Relaxed structures from a DFT study of the reaction O-Sn(iPr)(NMe2)2* + H2O → O-Sn(iPr)(NMe2)(OH)* + HNMe2 (co-reactant's ligand exchange; following O-H* + Sn(iPr)(NMe2)3 → O-Sn(iPr)(NMe2)2* + HNMe2; the grafted Sn is bonded to one O and two OH of the surface) on hydroxylated β-Ga2O3(010), with 5.8 terminal OH and 5.8 bridging OH per nm²

They can include metastable forms and reference structures, such as a clean host or a free molecule. Learned potentials proposed many of the starting structures, and made any amorphous part.

A slab (C7Ga48H52N2O89Sn), relaxed in r2SCAN+rVV10 with the first 64 atoms held:
199
Lattice="11.595 0 0 -2.9132 11.8541 0 0 0 30" pbc="T T F"
H 0.086 2.013 6
H 5.876 2.017 6.003
H 3.481 5.823 6.08
H 9.279 5.826 6.08
H 0.776 6.104 6.14
H 6.575 6.106 6.142
H 3.143 9.469 6.338
H 8.938 9.467 6.337
O 2.661 6.245 6.366
O 8.458 6.245 6.366
O -0.102 5.953 6.536
O 5.697 5.956 6.538
O 8.56 10.249 6.75
O 2.764 10.25 6.752
O -0.211 1.915 6.909
O 5.583 1.913 6.912
H -0.789 7.461 7.334
H 5.008 7.463 7.335
H 4.661 0.448 7.402
H 10.461 0.448 7.402
H -1.98 11.414 7.382
H 3.818 11.414 7.382
H 4.384 3.201 7.571
H 10.173 3.206 7.567
Ga 0.117 4.928 8.009
Ga 5.914 4.929 8.009
Ga 2.827 6.977 7.999
Ga 8.624 6.977 8
O 1.466 0.061 8.066
O 7.262 0.062 8.067
O -1.32 7.886 8.054
O 4.476 7.888 8.054
O 1.3 11.826 8.138
O 7.098 11.827 8.137
O 1.547 3.789 8.156
O 7.344 3.789 8.156
O 4.306 3.982 8.152
O 10.102 3.982 8.155
O 1.374 8.075 8.206
O 7.172 8.075 8.206
Ga 1.709 9.922 8.244
Ga 7.506 9.922 8.244
Ga 1.116 1.959 8.26
Ga 6.912 1.959 8.261
Ga 2.921 4.041 9.534
Ga 8.717 4.042 9.535
Ga 4.236 1.048 9.644
Ga 10.034 1.049 9.644
O 2.686 2.036 9.598
O 8.483 2.036 9.598
O 0.06 5.902 9.586
O 5.857 5.903 9.587
O 2.857 5.961 9.554
O 8.654 5.961 9.554
Ga -0.03 7.827 9.558
Ga 5.768 7.827 9.558
O 0.17 9.834 9.603
O 5.967 9.835 9.604
Ga -1.381 10.825 9.586
Ga 4.416 10.825 9.586
O 2.834 9.941 9.747
O 8.632 9.941 9.747
O 0.026 1.931 9.768
O 5.823 1.93 9.769
O 1.543 3.862 11.13
O 7.335 3.868 11.124
O 4.148 4.001 11.075
O 9.942 3.984 11.055
Ga -0.038 4.844 11.076
Ga 5.759 4.871 11.115
Ga 2.909 7.009 11.063
Ga 8.705 7.014 11.059
O -1.282 7.89 11.059
O 4.528 7.867 11.073
O 1.331 8.005 11.138
O 7.129 8.004 11.147
O -1.398 11.829 11.141
O 4.389 11.816 11.146
O 4.274 0.033 11.176
O 10.07 0.041 11.182
Ga 1.328 1.891 11.21
Ga 7.122 1.879 11.203
Ga 1.547 9.976 11.204
Ga 7.345 9.981 11.209
O 2.775 2.073 12.638
O 8.553 2.06 12.623
Ga 2.989 4.069 12.606
Ga 8.744 4.067 12.557
O 0.037 5.899 12.591
O 2.831 5.987 12.587
O 8.653 5.99 12.582
Ga -0.115 7.813 12.595
Ga 5.696 7.792 12.627
O 0.098 9.796 12.633
O 5.902 9.795 12.644
Ga 4.341 1.07 12.699
Ga 10.137 1.078 12.71
O 0.155 1.939 12.727
O 5.94 1.946 12.709
O 5.853 5.873 12.665
O 2.718 9.903 12.735
O 8.516 9.933 12.735
Ga -1.473 10.806 12.674
Ga 4.324 10.785 12.675
O 10.03 3.953 14.009
O 1.576 3.884 14.128
O 7.361 3.877 14.149
O 4.197 4.037 14.139
Ga 0.016 4.853 14.091
Ga 2.884 7.012 14.106
Ga 8.665 7.015 14.109
O 4.503 7.823 14.135
O -1.332 7.863 14.136
O 4.295 0.045 14.22
O 10.084 0.063 14.241
Ga 1.431 1.902 14.199
Ga 7.205 1.888 14.176
Ga 5.795 4.891 14.246
O 1.288 7.964 14.173
O 7.106 7.994 14.191
Ga 1.438 9.985 14.204
Ga 7.226 9.992 14.209
O -1.413 11.843 14.196
O 4.367 11.817 14.198
Ga 8.898 3.972 15.501
O 0.049 9.772 15.547
O 2.813 2.138 15.595
O 8.577 2.118 15.575
Ga 2.989 4.03 15.639
O -0.124 5.86 15.632
O 2.671 5.925 15.584
O 8.488 5.871 15.556
Ga -0.085 7.834 15.596
O 5.832 9.763 15.593
O 5.915 1.925 15.673
Ga 5.711 7.873 15.709
O 8.528 9.961 15.718
Ga -1.406 10.824 15.735
Ga 4.261 1.063 15.769
Ga 10.054 1.08 15.799
O 0.144 1.931 15.759
O 5.939 5.904 15.804
H 7.518 5.918 15.809
O 2.727 9.901 15.752
Ga 4.369 10.822 15.752
H -0.759 5.43 16.276
H 3.206 6.443 16.263
H 0.693 1.433 16.416
H 6.485 1.57 16.386
H 2.168 10.334 16.438
H 7.981 10.377 16.423
H 0.728 3.462 16.893
O 4.157 7.42 16.89
O 10.009 4.144 16.988
H 1.061 4.963 16.95
O 1.457 4.082 17.089
O 4.225 4.239 17.148
O 1.491 0.005 17.249
H 8.648 8.351 17.246
O 4.395 0.043 17.276
O 10.175 0.044 17.289
H 3.63 8.09 17.332
O 4.373 11.813 17.284
O -0.038 7.722 17.41
H 8.503 6.641 17.641
H 6.24 2.901 17.66
H 9.46 4.476 17.711
N 6.659 7.717 17.654
H 0.595 11.8 17.658
H 3.514 11.758 17.728
H 6.371 11.806 17.664
H 0.031 8.608 17.779
H -2.233 11.708 17.755
H 3.81 3.792 17.896
Sn 5.503 5.846 17.925
C 8.121 7.628 17.87
H 5.154 9.086 18.307
H 6.789 9.722 18.306
H 7.85 2.63 18.35
C 6.902 3.17 18.477
N 7.112 4.611 18.483
C 6.193 8.828 18.501
H 8.364 7.855 18.913
H 2.442 6.733 18.979
H 6.446 2.802 19.413
H 3.483 8.049 19.544
H 6.295 8.584 19.567
H 3.063 4.311 19.711
C 3.174 7.02 19.739
C 7.687 5 19.765
C 4.354 6.06 19.793
H 8.699 4.584 19.881
H 7.772 6.083 19.859
H 4.712 3.94 20.254
C 3.914 4.685 20.29
H 5.108 6.453 20.485
H 7.1 4.631 20.623
H 2.647 7.024 20.701
H 3.574 4.744 21.33

A slab (C7Ga48H50N2O88Sn), relaxed in r2SCAN+rVV10 with the first 64 atoms held:
196
Lattice="11.595 0 0 -2.9132 11.8541 0 0 0 30" pbc="T T F"
H 0.086 2.013 6
H 5.876 2.017 6.003
H 3.481 5.823 6.08
H 9.279 5.826 6.08
H 0.776 6.104 6.14
H 6.575 6.106 6.142
H 3.143 9.469 6.338
H 8.938 9.467 6.337
O 2.661 6.245 6.366
O 8.458 6.245 6.366
O -0.102 5.953 6.536
O 5.697 5.956 6.538
O 8.56 10.249 6.75
O 2.764 10.25 6.752
O -0.211 1.915 6.909
O 5.583 1.913 6.912
H -0.789 7.461 7.334
H 5.008 7.463 7.335
H 4.661 0.448 7.402
H 10.461 0.448 7.402
H -1.98 11.414 7.382
H 3.818 11.414 7.382
H 4.384 3.201 7.571
H 10.173 3.206 7.567
Ga 0.117 4.928 8.009
Ga 5.914 4.929 8.009
Ga 2.827 6.977 7.999
Ga 8.624 6.977 8
O 1.466 0.061 8.066
O 7.262 0.062 8.067
O -1.32 7.886 8.054
O 4.476 7.888 8.054
O 1.3 11.826 8.138
O 7.098 11.827 8.137
O 1.547 3.789 8.156
O 7.344 3.789 8.156
O 4.306 3.982 8.152
O 10.102 3.982 8.155
O 1.374 8.075 8.206
O 7.172 8.075 8.206
Ga 1.709 9.922 8.244
Ga 7.506 9.922 8.244
Ga 1.116 1.959 8.26
Ga 6.912 1.959 8.261
Ga 2.921 4.041 9.534
Ga 8.717 4.042 9.535
Ga 4.236 1.048 9.644
Ga 10.034 1.049 9.644
O 2.686 2.036 9.598
O 8.483 2.036 9.598
O 0.06 5.902 9.586
O 5.857 5.903 9.587
O 2.857 5.961 9.554
O 8.654 5.961 9.554
Ga -0.03 7.827 9.558
Ga 5.768 7.827 9.558
O 0.17 9.834 9.603
O 5.967 9.835 9.604
Ga -1.381 10.825 9.586
Ga 4.416 10.825 9.586
O 2.834 9.941 9.747
O 8.632 9.941 9.747
O 0.026 1.931 9.768
O 5.823 1.93 9.769
O 4.513 7.881 11.048
O 1.544 3.858 11.132
O 7.333 3.86 11.134
O 4.152 3.99 11.067
O 9.94 3.986 11.058
Ga -0.037 4.843 11.08
Ga 5.76 4.866 11.11
Ga 2.904 7.005 11.062
Ga 8.701 7.011 11.064
O -1.284 7.883 11.057
O 1.334 8.005 11.142
O 7.125 8.009 11.129
O -1.399 11.823 11.143
O 4.278 0.037 11.182
O 10.067 0.046 11.182
Ga 1.334 1.885 11.203
Ga 7.118 1.88 11.217
Ga 1.551 9.98 11.206
Ga 7.34 9.989 11.201
O 4.39 11.82 11.153
O 2.778 2.061 12.621
Ga 3.003 4.052 12.599
Ga 8.748 4.069 12.568
O 0.046 5.893 12.596
O 5.829 5.894 12.638
O 2.828 5.969 12.58
O 8.635 5.988 12.588
Ga -0.119 7.804 12.594
Ga 5.691 7.81 12.57
O 0.104 9.788 12.628
O 5.895 9.813 12.643
Ga 4.345 1.057 12.72
Ga 10.134 1.074 12.711
O 0.152 1.938 12.722
O 5.953 1.925 12.74
O 8.556 2.064 12.652
O 2.72 9.921 12.741
O 8.513 9.929 12.716
Ga -1.469 10.788 12.671
Ga 4.322 10.813 12.702
O 10.036 4 14.019
O 1.606 3.892 14.15
O 4.241 4.03 14.12
Ga 0.043 4.864 14.116
Ga 2.841 6.986 14.096
Ga 8.645 6.995 14.13
O -1.357 7.856 14.108
O 4.423 7.883 14.051
O 7.088 7.994 14.113
O 4.343 0.029 14.244
O 10.08 0.05 14.246
Ga 1.416 1.862 14.18
Ga 7.204 1.921 14.225
O 7.37 3.908 14.166
Ga 5.814 4.954 14.25
O 1.273 7.954 14.185
Ga 1.445 9.968 14.205
Ga 7.257 9.975 14.199
O -1.44 11.799 14.202
O 4.385 11.829 14.255
O 2.795 2.055 15.481
Ga 8.926 4.04 15.525
Ga 5.621 7.822 15.518
O 0.078 9.765 15.531
O 8.584 2.17 15.621
Ga 3.025 3.957 15.58
O -0.033 5.892 15.641
O 2.788 5.917 15.601
O 8.464 5.925 15.635
Ga -0.178 7.857 15.603
O 5.88 9.694 15.618
O 0.105 2.008 15.698
O 5.869 2.014 15.71
O 8.572 9.862 15.691
Ga 4.251 1.049 15.798
Ga 10.058 1.09 15.778
O 5.951 6.015 15.754
H 7.458 5.98 15.843
O 2.779 9.865 15.796
Ga -1.39 10.802 15.768
Ga 4.438 10.81 15.789
H -0.582 5.4 16.319
H 3.294 6.356 16.308
H 0.672 1.684 16.427
H 8.018 10.138 16.442
H 2.216 10.353 16.45
H 6.407 1.882 16.505
H 3.514 8.513 16.731
O 4.168 7.801 16.926
O 9.969 4.321 17.042
O 10.19 0.175 17.331
H 10.448 3.539 17.332
O -1.387 11.817 17.272
O 1.56 11.85 17.269
O 3.291 3.821 17.354
O -0.513 7.944 17.389
O 4.457 11.633 17.41
H 9.299 0.106 17.71
H 0.694 11.714 17.687
H -2.239 11.759 17.728
H 3.546 11.774 17.712
H 3.553 4.645 17.794
H -0.653 7.064 17.752
H 8.782 7.275 18.087
H 6.032 4.663 18.182
H 7.628 5.953 18.171
N 6.809 7.904 18.273
H 8.191 9.481 18.318
H 1.997 8.875 18.436
H 6.498 9.985 18.461
C 7.864 6.932 18.573
Sn 4.876 7.54 18.844
C 7.221 9.225 18.756
C 5.519 4.574 19.139
H 5.042 3.59 19.155
N 4.471 5.591 19.238
H 4.091 9.978 19.361
C 2.215 8.931 19.505
H 8.066 6.838 19.651
C 3.698 9.072 19.836
H 7.358 9.263 19.849
H 1.673 9.802 19.888
H 6.249 4.625 19.957
H 1.772 8.047 19.968
H 3.06 4.366 20.175
C 3.567 5.321 20.352
H 2.799 6.094 20.425
H 4.084 5.256 21.32
C 3.962 9.115 21.336
H 5.017 9.274 21.57
H 3.64 8.195 21.83
H 3.398 9.938 21.786

A slab (C7Ga48H50N2O88Sn), relaxed in r2SCAN+rVV10 with the first 64 atoms held:
196
Lattice="11.595 0 0 -2.9132 11.8541 0 0 0 30" pbc="T T F"
H 0.086 2.013 6
H 5.876 2.017 6.003
H 3.481 5.823 6.08
H 9.279 5.826 6.08
H 0.776 6.104 6.14
H 6.575 6.106 6.142
H 3.143 9.469 6.338
H 8.938 9.467 6.337
O 2.661 6.245 6.366
O 8.458 6.245 6.366
O -0.102 5.953 6.536
O 5.697 5.956 6.538
O 8.56 10.249 6.75
O 2.764 10.25 6.752
O -0.211 1.915 6.909
O 5.583 1.913 6.912
H -0.789 7.461 7.334
H 5.008 7.463 7.335
H 4.661 0.448 7.402
H 10.461 0.448 7.402
H -1.98 11.414 7.382
H 3.818 11.414 7.382
H 4.384 3.201 7.571
H 10.173 3.206 7.567
Ga 0.117 4.928 8.009
Ga 5.914 4.929 8.009
Ga 2.827 6.977 7.999
Ga 8.624 6.977 8
O 1.466 0.061 8.066
O 7.262 0.062 8.067
O -1.32 7.886 8.054
O 4.476 7.888 8.054
O 1.3 11.826 8.138
O 7.098 11.827 8.137
O 1.547 3.789 8.156
O 7.344 3.789 8.156
O 4.306 3.982 8.152
O 10.102 3.982 8.155
O 1.374 8.075 8.206
O 7.172 8.075 8.206
Ga 1.709 9.922 8.244
Ga 7.506 9.922 8.244
Ga 1.116 1.959 8.26
Ga 6.912 1.959 8.261
Ga 2.921 4.041 9.534
Ga 8.717 4.042 9.535
Ga 4.236 1.048 9.644
Ga 10.034 1.049 9.644
O 2.686 2.036 9.598
O 8.483 2.036 9.598
O 0.06 5.902 9.586
O 5.857 5.903 9.587
O 2.857 5.961 9.554
O 8.654 5.961 9.554
Ga -0.03 7.827 9.558
Ga 5.768 7.827 9.558
O 0.17 9.834 9.603
O 5.967 9.835 9.604
Ga -1.381 10.825 9.586
Ga 4.416 10.825 9.586
O 2.834 9.941 9.747
O 8.632 9.941 9.747
O 0.026 1.931 9.768
O 5.823 1.93 9.769
O 1.544 3.859 11.125
O 7.337 3.869 11.124
O 4.156 3.994 11.058
O 9.943 3.988 11.055
Ga -0.04 4.85 11.082
Ga 5.764 4.871 11.111
Ga 2.909 7.01 11.063
Ga 8.702 7.013 11.062
O -1.28 7.88 11.06
O 4.524 7.873 11.069
O 1.332 8.004 11.143
O 7.129 8.01 11.148
O -1.4 11.822 11.149
O 4.39 11.817 11.146
O 4.272 0.033 11.176
O 10.068 0.042 11.181
Ga 1.326 1.881 11.208
Ga 7.126 1.88 11.203
Ga 1.544 9.976 11.206
Ga 7.347 9.983 11.211
O 2.775 2.067 12.643
O 8.552 2.067 12.623
Ga 2.984 4.061 12.564
Ga 8.749 4.071 12.563
O 0.052 5.89 12.603
O 5.858 5.89 12.65
O 2.843 5.979 12.584
O 8.644 5.993 12.587
Ga -0.119 7.804 12.601
Ga 5.688 7.805 12.624
O 0.094 9.791 12.633
O 5.896 9.799 12.648
Ga 4.345 1.068 12.698
Ga 10.132 1.083 12.706
O 0.153 1.939 12.719
O 5.942 1.941 12.705
O 2.712 9.913 12.742
O 8.511 9.94 12.742
Ga -1.473 10.808 12.694
Ga 4.319 10.795 12.681
O 10.034 3.976 14.006
O 1.609 3.878 14.122
O 7.371 3.888 14.148
O 4.271 4 14.054
Ga 0.036 4.847 14.116
Ga 2.867 6.996 14.113
Ga 8.652 7.01 14.122
O 4.485 7.813 14.13
O -1.346 7.857 14.124
O 4.266 0.048 14.222
O 10.075 0.069 14.238
Ga 1.412 1.898 14.201
Ga 7.19 1.907 14.184
Ga 5.835 4.924 14.231
O 1.285 7.953 14.189
O 7.091 7.992 14.2
Ga 1.43 9.975 14.208
Ga 7.222 9.995 14.214
O -1.424 11.848 14.225
O 4.357 11.832 14.2
Ga 3.116 4.012 15.507
Ga 8.938 3.98 15.52
O 0.044 9.765 15.524
O 0.046 2.04 15.626
O 8.553 2.13 15.573
O 2.66 5.84 15.563
O -0.088 5.875 15.626
O 8.481 5.874 15.581
Ga -0.134 7.831 15.608
O 5.812 9.774 15.588
O 5.868 1.919 15.675
O 2.776 2.17 15.654
Ga 5.677 7.883 15.705
O 8.519 9.965 15.713
Ga 4.216 1.039 15.779
Ga 10.028 1.087 15.786
O 5.898 5.909 15.813
H 7.521 5.92 15.849
O 2.72 9.916 15.762
Ga -1.407 10.821 15.77
Ga 4.357 10.843 15.757
H 3.136 6.373 16.268
H 6.433 1.52 16.374
H -0.573 5.405 16.353
H 2.157 10.345 16.446
H 7.986 10.364 16.434
H 0.495 2.13 16.477
O 4.073 7.416 16.849
O 10.012 4.115 17.024
O 4.086 4.256 17.15
O 7.266 0.016 17.268
O 4.377 0.051 17.296
O 10.219 0.1 17.296
H 3.545 8.084 17.296
H 8.55 8.411 17.346
H 6.54 3.048 17.383
O -0.297 7.768 17.415
O -1.305 11.635 17.385
H 9.348 0.031 17.715
H 4.085 3.486 17.728
H 9.503 4.556 17.715
H 8.394 6.686 17.663
N 6.551 7.758 17.667
H 0.574 11.763 17.666
H 3.511 11.771 17.737
H -0.278 8.663 17.77
H -2.183 11.798 17.754
Sn 5.397 5.901 17.938
C 8.005 7.663 17.921
H 5.025 9.123 18.283
H 6.656 9.776 18.283
C 6.914 3.274 18.376
H 7.898 2.799 18.482
N 7.017 4.712 18.528
C 6.065 8.879 18.489
H 2.287 6.727 18.883
H 8.215 7.844 18.98
H 6.246 2.79 19.114
H 3.289 8.064 19.474
H 2.959 4.309 19.581
H 6.16 8.654 19.559
C 2.991 7.03 19.663
C 4.184 6.09 19.763
C 7.46 5.036 19.877
H 8.487 4.679 20.038
H 7.463 6.114 20.049
H 4.569 3.982 20.246
C 3.747 4.703 20.228
H 4.902 6.493 20.487
H 2.434 7.031 20.607
H 6.838 4.572 20.661
H 3.335 4.75 21.241

A slab (C5Ga48H45NO89Sn), relaxed in r2SCAN+rVV10 with the first 64 atoms held:
189
Lattice="11.595 0 0 -2.9132 11.8541 0 0 0 30" pbc="T T F"
H 0.086 2.013 6
H 5.876 2.017 6.003
H 3.481 5.823 6.08
H 9.279 5.826 6.08
H 0.776 6.104 6.14
H 6.575 6.106 6.142
H 3.143 9.469 6.338
H 8.938 9.467 6.337
O 2.661 6.245 6.366
O 8.458 6.245 6.366
O -0.102 5.953 6.536
O 5.697 5.956 6.538
O 8.56 10.249 6.75
O 2.764 10.25 6.752
O -0.211 1.915 6.909
O 5.583 1.913 6.912
H -0.789 7.461 7.334
H 5.008 7.463 7.335
H 4.661 0.448 7.402
H 10.461 0.448 7.402
H -1.98 11.414 7.382
H 3.818 11.414 7.382
H 4.384 3.201 7.571
H 10.173 3.206 7.567
Ga 0.117 4.928 8.009
Ga 5.914 4.929 8.009
Ga 2.827 6.977 7.999
Ga 8.624 6.977 8
O 1.466 0.061 8.066
O 7.262 0.062 8.067
O -1.32 7.886 8.054
O 4.476 7.888 8.054
O 1.3 11.826 8.138
O 7.098 11.827 8.137
O 1.547 3.789 8.156
O 7.344 3.789 8.156
O 4.306 3.982 8.152
O 10.102 3.982 8.155
O 1.374 8.075 8.206
O 7.172 8.075 8.206
Ga 1.709 9.922 8.244
Ga 7.506 9.922 8.244
Ga 1.116 1.959 8.26
Ga 6.912 1.959 8.261
Ga 2.921 4.041 9.534
Ga 8.717 4.042 9.535
Ga 4.236 1.048 9.644
Ga 10.034 1.049 9.644
O 2.686 2.036 9.598
O 8.483 2.036 9.598
O 0.06 5.902 9.586
O 5.857 5.903 9.587
O 2.857 5.961 9.554
O 8.654 5.961 9.554
Ga -0.03 7.827 9.558
Ga 5.768 7.827 9.558
O 0.17 9.834 9.603
O 5.967 9.835 9.604
Ga -1.381 10.825 9.586
Ga 4.416 10.825 9.586
O 2.834 9.941 9.747
O 8.632 9.941 9.747
O 0.026 1.931 9.768
O 5.823 1.93 9.769
O 4.146 3.981 11.05
O -1.288 7.877 11.041
O 1.538 3.853 11.131
O 7.341 3.853 11.142
O 9.938 3.98 11.073
Ga -0.046 4.84 11.076
Ga 5.764 4.841 11.075
Ga 2.906 6.999 11.073
Ga 8.694 7.005 11.065
O 4.51 7.881 11.055
O 1.332 8.006 11.136
O 7.127 8.011 11.139
O 4.395 11.825 11.145
O 4.277 0.047 11.185
O 10.071 0.045 11.183
Ga 1.324 1.872 11.22
Ga 7.129 1.885 11.214
Ga 1.549 9.99 11.204
Ga 7.347 9.986 11.211
O -1.4 11.818 11.154
Ga 2.965 4.047 12.556
Ga 8.792 4.052 12.629
O 0.037 5.883 12.592
O 5.831 5.891 12.585
O 2.828 5.969 12.601
O 8.612 5.969 12.584
Ga -0.109 7.805 12.557
Ga 5.67 7.809 12.597
O 0.1 9.804 12.636
O 5.896 9.799 12.639
Ga 4.35 1.079 12.715
Ga 10.149 1.066 12.721
O 0.161 1.935 12.739
O 5.964 1.938 12.737
O 2.762 2.057 12.657
O 8.572 2.06 12.658
O 2.718 9.929 12.729
O 8.513 9.948 12.738
Ga -1.471 10.814 12.706
Ga 4.328 10.804 12.682
O 4.266 3.95 13.998
O -1.387 7.886 14.01
O 9.993 4.03 14.127
Ga 0.009 4.862 14.118
Ga 5.848 4.852 14.098
Ga 2.848 6.992 14.132
Ga 8.628 6.989 14.097
O 4.44 7.864 14.099
O 1.272 7.961 14.148
O 7.077 7.976 14.143
O 4.266 0.034 14.231
O 10.071 0.03 14.238
Ga 7.239 1.903 14.216
O 1.595 3.892 14.177
O 7.414 3.903 14.2
Ga 1.443 9.962 14.198
Ga 7.238 9.972 14.216
O 4.374 11.821 14.218
Ga 1.403 1.9 14.26
O -1.426 11.832 14.26
Ga 3.173 4.013 15.494
Ga -0.255 7.87 15.508
O 8.573 2.127 15.642
O 2.792 5.868 15.628
O 5.783 5.894 15.575
O 0.107 5.989 15.596
Ga 5.673 7.849 15.61
O 0.063 9.72 15.582
O 5.834 9.73 15.598
O 0.06 1.93 15.669
O 5.902 1.913 15.693
O 2.82 2.177 15.653
O 8.711 5.995 15.665
O 2.733 9.868 15.726
O 8.541 9.89 15.731
Ga 4.245 1.032 15.783
Ga 10.025 1.03 15.794
Ga 8.828 4.023 15.76
Ga -1.405 10.8 15.795
Ga 4.371 10.791 15.751
H -0.125 2.793 16.12
H -0.312 5.473 16.326
H 3.292 6.367 16.333
H 9.31 6.484 16.288
H 6.47 1.494 16.374
H 2.18 10.259 16.436
H 8.003 10.264 16.464
O 10.496 4.002 16.768
O 4.333 7.346 17.023
H 7.782 7.501 17.037
O 4.28 4.177 17.089
O -1.279 7.606 17.055
O 10.191 0.025 17.295
O 4.405 0.062 17.311
O 6.847 7.55 17.267
O 4.337 11.775 17.287
H -1.563 8.422 17.478
O -1.242 11.487 17.455
N 7.642 4.348 17.648
Sn 5.871 5.671 17.563
H 0.876 0.115 17.714
H 4.195 3.421 17.679
H 10.418 3.863 17.713
H 4.102 8.022 17.666
H 0.592 11.742 17.651
H 3.463 11.701 17.702
H 6.402 11.701 17.668
H 6.358 2.667 17.805
H 9.056 5.875 18.195
H 8.027 2.348 18.267
C 7.224 3.09 18.304
C 8.519 5.034 18.629
H 9.249 4.331 19.047
H 3.212 6.367 19.266
H 6.965 3.26 19.356
H 7.946 5.395 19.492
H 3.452 4.652 19.565
C 5.288 5.842 19.665
H 5.278 8.021 19.688
C 3.789 5.648 19.851
H 6.828 7.336 20.121
H 5.819 5.038 20.184
C 5.752 7.188 20.212
H 3.529 5.798 20.905
H 5.482 7.268 21.27

A slab (C5Ga48H45NO89Sn), relaxed in r2SCAN+rVV10 with the first 64 atoms held:
189
Lattice="11.595 0 0 -2.9132 11.8541 0 0 0 30" pbc="T T F"
H 0.086 2.013 6
H 5.876 2.017 6.003
H 3.481 5.823 6.08
H 9.279 5.826 6.08
H 0.776 6.104 6.14
H 6.575 6.106 6.142
H 3.143 9.469 6.338
H 8.938 9.467 6.337
O 2.661 6.245 6.366
O 8.458 6.245 6.366
O -0.102 5.953 6.536
O 5.697 5.956 6.538
O 8.56 10.249 6.75
O 2.764 10.25 6.752
O -0.211 1.915 6.909
O 5.583 1.913 6.912
H -0.789 7.461 7.334
H 5.008 7.463 7.335
H 4.661 0.448 7.402
H 10.461 0.448 7.402
H -1.98 11.414 7.382
H 3.818 11.414 7.382
H 4.384 3.201 7.571
H 10.173 3.206 7.567
Ga 0.117 4.928 8.009
Ga 5.914 4.929 8.009
Ga 2.827 6.977 7.999
Ga 8.624 6.977 8
O 1.466 0.061 8.066
O 7.262 0.062 8.067
O -1.32 7.886 8.054
O 4.476 7.888 8.054
O 1.3 11.826 8.138
O 7.098 11.827 8.137
O 1.547 3.789 8.156
O 7.344 3.789 8.156
O 4.306 3.982 8.152
O 10.102 3.982 8.155
O 1.374 8.075 8.206
O 7.172 8.075 8.206
Ga 1.709 9.922 8.244
Ga 7.506 9.922 8.244
Ga 1.116 1.959 8.26
Ga 6.912 1.959 8.261
Ga 2.921 4.041 9.534
Ga 8.717 4.042 9.535
Ga 4.236 1.048 9.644
Ga 10.034 1.049 9.644
O 2.686 2.036 9.598
O 8.483 2.036 9.598
O 0.06 5.902 9.586
O 5.857 5.903 9.587
O 2.857 5.961 9.554
O 8.654 5.961 9.554
Ga -0.03 7.827 9.558
Ga 5.768 7.827 9.558
O 0.17 9.834 9.603
O 5.967 9.835 9.604
Ga -1.381 10.825 9.586
Ga 4.416 10.825 9.586
O 2.834 9.941 9.747
O 8.632 9.941 9.747
O 0.026 1.931 9.768
O 5.823 1.93 9.769
O 4.147 3.981 11.049
O -1.288 7.878 11.04
O 1.538 3.853 11.131
O 7.341 3.852 11.142
O 9.938 3.98 11.073
Ga -0.046 4.84 11.076
Ga 5.764 4.841 11.076
Ga 2.906 7 11.072
Ga 8.694 7.006 11.064
O 4.51 7.881 11.056
O 1.333 8.007 11.136
O 7.127 8.011 11.139
O 4.395 11.824 11.146
O 4.277 0.048 11.185
O 10.071 0.045 11.183
Ga 1.324 1.872 11.219
Ga 7.129 1.885 11.214
Ga 1.549 9.991 11.204
Ga 7.347 9.985 11.211
O -1.401 11.818 11.154
Ga 2.965 4.047 12.553
Ga 8.792 4.051 12.629
O 0.037 5.884 12.592
O 5.832 5.891 12.586
O 2.828 5.97 12.599
O 8.613 5.969 12.582
Ga -0.108 7.806 12.557
Ga 5.67 7.809 12.598
O 0.1 9.806 12.636
O 5.895 9.798 12.641
Ga 4.35 1.079 12.717
Ga 10.149 1.064 12.722
O 0.161 1.934 12.739
O 5.965 1.936 12.739
O 2.762 2.057 12.656
O 8.572 2.059 12.659
O 2.718 9.931 12.73
O 8.512 9.947 12.739
Ga -1.471 10.813 12.705
Ga 4.328 10.805 12.684
O 4.267 3.951 13.994
O -1.386 7.889 14.009
O 9.993 4.03 14.126
Ga 0.008 4.862 14.117
Ga 5.849 4.853 14.098
Ga 2.846 6.993 14.129
Ga 8.629 6.99 14.095
O 4.441 7.861 14.101
O 1.271 7.963 14.147
O 7.077 7.976 14.145
O 4.267 0.037 14.235
O 10.07 0.029 14.239
Ga 7.24 1.902 14.218
O 1.594 3.892 14.174
O 7.415 3.903 14.199
Ga 1.444 9.965 14.199
Ga 7.237 9.971 14.218
O 4.375 11.819 14.222
Ga 1.402 1.899 14.258
O -1.426 11.832 14.259
Ga 3.17 4.013 15.485
Ga -0.253 7.871 15.506
O 8.574 2.128 15.644
O 2.788 5.868 15.622
O 5.791 5.891 15.578
O 0.106 5.989 15.594
Ga 5.674 7.842 15.613
O 0.064 9.722 15.582
O 5.833 9.724 15.604
O 0.06 1.928 15.667
O 5.906 1.917 15.696
O 2.819 2.177 15.651
O 8.713 5.998 15.662
O 2.734 9.866 15.727
O 8.541 9.89 15.732
Ga 4.248 1.038 15.788
Ga 10.024 1.03 15.794
Ga 8.828 4.025 15.759
Ga -1.404 10.802 15.795
Ga 4.372 10.789 15.755
H -0.127 2.793 16.116
H -0.312 5.473 16.323
H 3.287 6.363 16.331
H 9.312 6.491 16.281
H 6.473 1.502 16.381
H 2.181 10.255 16.437
H 8.003 10.265 16.466
O 10.5 3.998 16.763
O 4.333 7.328 17.029
O 4.284 4.175 17.072
H 7.777 7.486 17.067
O -1.276 7.609 17.053
O 10.19 0.025 17.296
O 4.406 0.065 17.314
O 6.841 7.542 17.29
O 4.338 11.776 17.289
H -1.564 8.426 17.473
O -1.244 11.489 17.455
N 7.651 4.363 17.648
Sn 5.861 5.665 17.57
H 0.874 0.117 17.712
H 4.124 3.474 17.711
H 10.422 3.854 17.708
H 4.126 8 17.683
H 0.593 11.745 17.652
H 3.464 11.703 17.704
H 6.4 11.705 17.669
H 6.367 2.684 17.828
H 9.117 5.86 18.14
H 8.035 2.371 18.3
C 7.233 3.114 18.323
C 8.548 5.059 18.605
H 9.25 4.347 19.054
H 6.97 3.301 19.373
H 3.194 5.267 19.402
H 7.991 5.485 19.448
C 5.295 5.766 19.688
H 4.218 7.65 19.749
H 5.973 7.849 19.793
H 4.196 3.882 19.858
C 4.047 4.954 20.007
C 5.148 7.219 20.127
H 6.143 5.325 20.218
H 3.775 5.096 21.059
H 5.094 7.273 21.219
